According to ωB97M-V/C-PCM//B3LYP-D4, Si–N bond cleavage in the silicon nitride cluster model Si(NH2)2(OH)-NH2 by F⁻ with NH4⁺ in aqueous solution (associative route in 1 M pre-associated etchant with 3 extra explicit solvent waters) (remark: this method missed its lab check; the change with temperature is unreliable; ωB97M-V's Si-N barriers are far below those from measured etch rates) has a lg(k/s⁻¹) per bond from Eyring theory at 80 °C and c(preassociated etchant) = 1 mol/L of 5.7. At the ωB97M-V/C-PCM//B3LYP-D4 level, the Sn(OH)3-NHSn(OH)3 + H3O⁺ acid hydrolysis reaction (aq, Sn–N cleavage, cluster model of oxidized Sn nitride surface) (reactants plus 3 explicit H2O, etchant conc. 1 M, hydrolysis route) (remark: this method missed its lab check; the change with temperature is unreliable; rough, as its top isn't a saddle; the metal has fewer neighbors than in many solids, so may react far more easily than its film; the metal may hold too few waters; ωB97M-V's barriers on metals are below measured ones; forms with a further bridge, which can be much lower, were left out) shows a common logarithm of the transition-state theory (TST) rate per bond per second in 1 molar etchant at 80 °C of 2.4 and a common logarithm of the transition-state theory (TST) rate per bond per second in 1 molar etchant at 160 °C of 4.2.